First-principles data

Task: estimate the r²SCAN result for C1 N1 Ti2 [R-3m] (biaxially strained by +3% in the (0001) plane).
Answer: average volume per atom 10.3 A^3/atom

Task: estimate the r²SCAN+rVV10 result for Pt1 S4 Ta1 [P2/m] (0.5 GPa).
Answer: electronic DOS in a window of about ±0.2 eV centered on the Fermi energy 0.546 states/eV per atom

Q: What does PET-OMat-S (machine-learned potential) give for C1 Cr1 N2 Ti2 [P-3m1] (biaxially strained by -0.75% in the (11-20) plane)?
A: The average volume per atom is 9.4 A^3/atom.

Q: What does HSE06@PBE give for Al1 B2 Ga1 N4 [Amm2] (uniaxial strain ∥ [100]: -1%)?
A: The computed min. direct gap is 4.541 eV.